DFT results

ordered Ge1.5Si1.5N4 in R3; PBE (remark: doubtful); directional harmonic mean hole mass ⟨1/mh*⟩⁻¹ 1.520 m_e